DFT results

1. rhombohedral SrLa2SnO6 (R-3, No. 148): SCAN m_e* 0.51 mₑ
2. tetragonal PbPd6Bi (P4/mmm, No. 123): SevenNet-0 (machine-learned potential) heat of formation -0.3 eV/atom